First-principles data

VMnFeMg (P4_2/mmc) by PET-OMat-S (machine-learned potential) => energy per atom referenced to the F-43m atomic arrangement 13.58 meV atom⁻¹
MoPdS4 (P2_1/c), using the MoPdSe4 cell parameters by mBEEF => density of electronic states g(E) within roughly 0.4 eV on either side of the Fermi level 0.592 states/eV per atom